Crystal; Space group; Theory; Remark; E_f [eV per atom]; measured
α-quartz germanium oxide; -; r2SCAN meta-GGA; -; -1.75; formation enthalpy -551 kJ/mol, or -1.904 eV/atom (hexagonal, 298 K)
hexagonal BiS4V; No. 187; r2SCAN meta-GGA; doubtful: it includes the strain energy of another functional's geometry; -0.28; -
Ge4ScBi3Te10; Pm; DFT (PBEsol); -; -0.25; -
hexagonal AgNi; No. 187; DFT (PBE); -; 0.28; -